| Crystal | System | Method | Remark | Result |
|---|---|---|---|---|
| reactant complex of the gas-phase protolysis Co(Me-amd)2 + N2H4 → Co(Me-amd)(NH2NH) + HMe-amd | quartet; HMe-amd: N,N'-dimethylacetamidine, Me-amd: N,N'-dimethylacetamidinate | ωB97X-D3(BJ) | - | entropy at 298 K and 1 bar relative to the separated reactants -149.6 J/(mol K); total Hirshfeld charge on the first reactant's atoms -0.18 e; net spin population on the first reactant's atoms 2.95 |
| interstitial O near the GeO2/Ge(001) interface | depth 1.2 Å in Ge (interface 1), bonded to 2 Ge in charge state 0 and to 2 Ge in charge state -2 | HSE06 | one site in one model; a metastable level; its rebonding leaves an atom further out short of a bond; not converged with the cell's size; its depth differs with its charge; this method missed its lab check | transition level above valence band of Ge (-1/-2) 0.50 eV; transition level below conduction band of Ge (-1/-2) 0.17 eV; transition level above valence band of amorphous GeO2 (-1/-2) 4.04 eV; transition level below conduction band of amorphous GeO2 (-1/-2) 1.14 eV |
| process e⁻ + P(CF3)2 → P(CF3) + CF3⁻ (dissociative attachment, gas phase) | - | CCSD(T)//ωB97X-D3(BJ) | not checked against measurements | thermochemical threshold energy at 0 K 0.98 eV |
| O interstitial near SiO2 on both polar faces of GaN | 5.1 Å into the GaN from interface 2, the N face, (000-1), of GaN against SiO2, bonded to 4 Ga at charge +2, bonded to 3 Ga at charge -2 | HSE06 | one site in one model; shallow levels aren't counted; includes a wider rearrangement of the stack; the defect moves or rebonds away from this site | stable charge with the Fermi level at the VBM of GaN 2 e; stable charge with the Fermi level at the CBM of GaN -2 e |